Calculated properties

Calculations on the (10-10) surface of CoFe in R-3m (3.6 Å film) with DFT-PBE yield a N(E) within ~0.2 eV of EF of 1.073 states/eV per atom, a spin polarization near EF of -56.02 % and a maximum site-projected spin moment of 2.735 μB. Calculations on hexagonal close-packed metallic lead(0001) (14.9 Å thick) with SCAN yield a N(E) within ~0.2 eV of EF of 0.677 states/eV per atom. With DFT-PBE, we obtain for a film with its surfaces parallel to the (001) planes of niobium monocarbide (~11 Å thick, outermost Nb replaced by Ta) a N(E) within ~0.2 eV of EF of 0.402 states/eV per atom. Calculations on the (110) surface of Co2FeSi in Fm-3m (6.0 Å film) with DFT (LDA) yield a N(E) within ~0.2 eV of EF of 0.909 states/eV per atom, a spin polarization near EF of -33.68 % and a maximum site-projected spin moment of 2.753 μB. Calculations on the (010) surface of HfFeSi in Pnma (5.9 Å film) with DFT-PBE (remark: doubtful) yield a N(E) within ~0.2 eV of EF of 0.983 states/eV per atom. Calculations on NiTeSe(11-20) in P3m1 (9.2 Å thick) with DFT (LDA) yield a N(E) within ~0.2 eV of EF of 0.526 states/eV per atom. With DFT-PBE, we obtain for Zr4CN(010) in Cmmm (7.7 Å thick) a N(E) within ~0.2 eV of EF of 0.822 states/eV per atom. With DFT-PBE, we obtain for the (100) surface of PtNiAl2 in Pmn21 (4.1 Å film) a N(E) within ~0.2 eV of EF of 0.526 states/eV per atom. Calculations on NiPdGe(100) in Pmn21 (3.9 Å thick) with DFT-r2SCAN yield a N(E) within ~0.2 eV of EF of 0.891 states/eV per atom. With WC, we obtain for NiPtGe2(100) in Pmn21 (7.2 Å thick) a N(E) within ~0.2 eV of EF of 0.494 states/eV per atom. With DFT-PBEsol, we obtain for SnNb2S(010) in Imm2 (3.5 Å thick) a N(E) within ~0.2 eV of EF of 0.961 states/eV per atom. With DFT (LDA), we obtain for ordered NiGe0.5Si0.5 in Pmn21 a N(E) within ~0.2 eV of EF of 0.274 states/eV per atom. With DFT-PBEsol, we obtain for L1₀-ordered AgAu(101) (7.2 Å thick) a N(E) within ~0.2 eV of EF of 0.337 states/eV per atom. Calculations on copper diselenide(001) in Pa-3 (12.1 Å thick) with DFT (LDA) yield a N(E) within ~0.2 eV of EF of 0.559 states/eV per atom. With DFT (LDA), we obtain for RhLaGe3(100) in I4mm (6.6 Å thick) a N(E) within ~0.2 eV of EF of 0.380 states/eV per atom. With rev-vdW-DF2, we obtain for rock-salt LaSe in Fm-3m a N(E) within ~0.2 eV of EF of 0.652 states/eV per atom and a mean carrier speed at the Fermi energy of 6.314 10⁵ m/s. With DFT (LDA), we obtain for the (110) surface of PtNiSi in F-43m (5.8 Å film) (remark: doubtful) a N(E) within ~0.2 eV of EF of 0.264 states/eV per atom. With LDA (VWN), we obtain for an atomically thin sheet of ZrSeTe in P3m1 (1 ML) a N(E) within ~0.2 eV of EF of 0.273 states/eV per atom. With DFT-r2SCAN, we obtain for the (110) surface of Ru2PtNi in Pmmm (8.7 Å film) a N(E) within ~0.2 eV of EF of 1.477 states/eV per atom. With rev-vdW-DF2, we obtain for the (100) surface of ThSb2 in P4/nmm (8.7 Å film) a N(E) within ~0.2 eV of EF of 0.700 states/eV per atom. Calculations on Al4TaTi(010) in Amm2 (7.8 Å thick) with DFT-PBE yield a N(E) within ~0.2 eV of EF of 0.506 states/eV per atom. With WC, we obtain for gold(111) (14.4 Å thick) a N(E) within ~0.2 eV of EF of 0.304 states/eV per atom. With DFT (LDA), we obtain for Al5Cu2(010) in P-1 (11.3 Å thick) a N(E) within ~0.2 eV of EF of 0.358 states/eV per atom. With DFT (LDA), we obtain for Mo5W2(100) in C2/m (9.4 Å thick) a N(E) within ~0.2 eV of EF of 0.920 states/eV per atom.